gaseous n-Si4H10⁻, doublet, anion of: tetrasilane; ωB97X-D3(BJ); shortest distance between bonded silicon and hydrogen atoms: 1.501 Å; maximum bond length d<sub>max</sub>(Si–H): 1.514 Å; minimum bond length d<sub>min</sub>(Si–Si): 2.382 Å; Si-Si bond length (max.): 2.457 Å